First-principles data

r2SCAN ΔSCF on r2SCAN+rVV10 geometries run on adsorbate-free Pd(111), Mo atom (in C5MoO5; bonded to 4 C and O, and to 2 Pd of the surface) of reacted Mo(CO)6 (split into C5MoO5 (on Pd) and CO (on Pd)), adsorbed at a surface density of 0.95 × 10¹⁴ per cm² (remark: not checked against measurements; other products may be lower; less sure for a transition metal in a compound) finished: core-level Mo 3d5/2 binding-energy shift (relative to Mo bonded to 6 C in gaseous hexacarbonylmolybdenum, after adding the adsorbate-free surface's work function) = -1.92 eV, initial-state part of the Mo 3d5/2 shift (relative to Mo bonded to 6 C in gaseous hexacarbonylmolybdenum, after adding the adsorbate-free surface's work function) = 0.87 eV, final-state (screening) part of the Mo 3d5/2 shift (relative to Mo bonded to 6 C in gaseous hexacarbonylmolybdenum, after adding the adsorbate-free surface's work function) = -2.79 eV
r2SCAN ΔSCF on r2SCAN+rVV10 geometries run on monoclinic HfO2(001) after fluorination, with 7.6 F atoms/nm² in bridge sites, Mo atom (in F5Mo; bonded to 5 F, and to O of the surface) of reacted MoF6 (split into F5Mo (on Hf and O) and F (on Hf)), adsorbed at a surface density of 0.95 × 10¹⁴ per cm² (remark: not checked against measurements; one of several forms of this termination; the surface is metastable, as it has a lower form; other products may be lower; less sure, as electrons probably drifted into a level that the hole pulls down; less sure for a transition metal in a compound) finished: core-level Mo 3d5/2 binding-energy shift (relative to Mo bonded to 6 F in gaseous MoF6) = -2.68 eV, final-state (screening) part of the Mo 3d5/2 shift (relative to Mo bonded to 6 F in gaseous MoF6) = -2.17 eV
PBEsol ΔSCF on r2SCAN+rVV10 geometries run on clean (111) surface of Cu2O, Mo atom (bonded to 6 C, and to 2 Cu of the surface) of intact adsorbed Mo(CO)6, adsorbed at a surface density of 0.81 × 10¹⁴ per cm² (remark: not checked against measurements; another termination may be more stable; the surface is metastable, as it has a lower form; partly dissociated, with a bond stretched by over 18%; includes a rearrangement of the slab; a bond of the surface opens; less sure, as electrons probably drifted into a level that the hole pulls down; less sure for a transition metal in a compound) finished: core-level Mo 3d5/2 binding-energy shift (relative to Mo bonded to 6 C in gaseous hexacarbonylmolybdenum) = -1.05 eV
HSE06 ΔSCF on r2SCAN+rVV10 geometries run on Si(111)–OH (one Si–OH bond on each surface Si), Mo atom (in Cl2MoO2; bonded to 2 O and 2 Cl, and to 2 O of the surface) of reacted MoO2Cl2 (split into Cl2MoO (on O) and O (on Si)), adsorbed at a surface density of 0.87 × 10¹⁴ per cm² (remark: not checked against measurements; an idealized termination; other products may be lower; less sure, as electrons probably drifted into a level that the hole pulls down; less sure for a transition metal in a compound) finished: core-level Mo 3d5/2 binding-energy shift (relative to Mo bonded to 2 O and 2 Cl in gaseous MoO2Cl2) = -5.30 eV
r2SCAN ΔSCF on r2SCAN+rVV10 geometries run on ZnO(0001) (wurtzite, hydroxylated, 5.6 bridging OH/nm²), Mo atom (bonded to 6 F, and to O of the surface) of intact adsorbed MoF6, adsorbed at a surface density of 0.92 × 10¹⁴ per cm² (remark: not checked against measurements; the slab has an unscreened polarization field; partly dissociated, with a bond stretched by over 18%; a bond of the surface opens; less sure, as electrons probably drifted into a level that the hole pulls down; less sure for a transition metal in a compound) finished: core-level Mo 3d5/2 binding-energy shift (relative to Mo bonded to 6 F in gaseous MoF6) = -6.82 eV, final-state (screening) part of the Mo 3d5/2 shift (relative to Mo bonded to 6 F in gaseous MoF6) = -2.29 eV
r2SCAN ΔSCF on r2SCAN+rVV10 geometries run on clean CoSi2(111) surface with Si–Co–Si trilayer termination, Mo atom (bonded to 6 F) of intact adsorbed MoF6, adsorbed at a surface density of 0.91 × 10¹⁴ per cm² (remark: not checked against measurements; partly dissociated, with a bond stretched by over 18%; at best metastable, as a reacted form is lower; about the mean of a spin-split line; less sure for a transition metal in a compound) finished: core-level Mo 3d5/2 binding-energy shift (relative to Mo bonded to 6 F in gaseous MoF6, after adding the adsorbate-free surface's work function) = -9.13 eV, initial-state part of the Mo 3d5/2 shift (relative to Mo bonded to 6 F in gaseous MoF6, after adding the adsorbate-free surface's work function) = -4.44 eV, final-state (screening) part of the Mo 3d5/2 shift (relative to Mo bonded to 6 F in gaseous MoF6, after adding the adsorbate-free surface's work function) = -4.69 eV